DFT results

With r2SCAN, we obtain for La(Y) in In1 Y2 Zn2 (space group P4/mbm) (on 1 of 12 sublattice sites) a DOS near EF (about ±0.4 eV) of 0.686 states/eV per atom. Calculations on F(O) (next to 2 Ti and 1 W) in O4 Ti1 W1 (space group I-4m2) (5% F doping) with r²SCAN+SOC yield a DOS near EF (about ±0.4 eV) of 0.247 states/eV per atom. Calculations on Ag1 Cu3 Pt6 Ti2 (space group Cm) with rev-vdW-DF2 yield a DOS near EF (about ±0.4 eV) of 0.431 states/eV per atom. Calculations on LiIrPb2O6 (space group R3) with vdW-DF3-opt1 yield a DOS near EF (about ±0.4 eV) of 0.378 states/eV per atom. Calculations on Al5 Mo1 (space group P6_322) with r²SCAN-L yield a DOS near EF (about ±0.4 eV) of 0.205 states/eV per atom. Calculations on Cd(Zn) (site 1 of 4) in Ag1 Ir2 Zn9 (space group P4/mmm) (on 1 of 36 sublattice sites) with HSE06 yield a DOS near EF (about ±0.4 eV) of 0.230 states/eV per atom. With r2SCAN, we obtain for Mo(Hf) in Al2 Ca1 Cu4 Hf1 (space group P-6m2) (on 1 of 4 sublattice sites) a DOS near EF (about ±0.4 eV) of 0.394 states/eV per atom. With OFR2, we obtain for Pt(Rh) in Cr1 Rh3 (space group Pm-3m) (4.17% Pt doping) a DOS near EF (about ±0.4 eV) of 1.059 states/eV per atom, a DOS spin polarization near EF of 26.90 %, a net spin magnetic moment per cell of 12.19 μB and a largest atomic spin magnetic moment of 2.346 μB. With HSE06, we obtain for Ca(Mg) (11-fold site) in Ag2 Cu1 Mg4 (space group R-3m) (on 1 of 16 sublattice sites) a DOS near EF (about ±0.4 eV) of 0.301 states/eV per atom. Calculations on In1 S1 Ti2 (space group R-3m) with HISS yield a DOS near EF (about ±0.4 eV) of 0.569 states/eV per atom. Calculations on Sb(Si) (site 5 of 5) in ordered RuGe0.125Si0.875 (space group P4/mmm) (7.14% Sb doping) with PBEsol yield a DOS near EF (about ±0.4 eV) of 0.221 states/eV per atom. Calculations on Au2 Ir3 La4 Rh1 (space group Cm) with BLYP yield a DOS near EF (about ±0.4 eV) of 0.614 states/eV per atom. Calculations on Hf2Zr2Al3 (space group Cmmm) with r²SCAN+SOC yield a DOS near EF (about ±0.4 eV) of 0.511 states/eV per atom. With PBEsol, we obtain for Nb(Ta) (site 3 of 3) in Mo3 Ta5 (space group C2/m) (on 1 of 15 sublattice sites) a DOS near EF (about ±0.4 eV) of 0.794 states/eV per atom. With MVS, we obtain for neutral Ca(Au) in Au1 Ca1 F4 (space group I4/mcm) (cell size N_atoms = 24) (remark: doubtful: the average over energy may be far from the value at the Fermi level itself, and can even change the other way) a DOS near EF (about ±0.4 eV) of 0.334 states/eV per atom. With HSE12s, we obtain for neutral Ge(Al) in Al2 Co2 Ge1 (space group P-3m1) (cell size N_atoms = 30) a DOS near EF (about ±0.4 eV) of 0.388 states/eV per atom.